Simulation summary

Formula & Symmetry & Case & Method & Magnetic moment of In [μB] \\
\hline
Co & Fm-3m & solute In on the (111) surface, unreconstructed, with the B step (close-packed, with a triangular microfacet), on the vicinal (332) surface with terraces 11.3 Å wide, one In per 7.3 Å of step, with In attached to the step as an adatom & r2SCAN+rVV10 on rescaled PBEsol geometries & 0.1 \\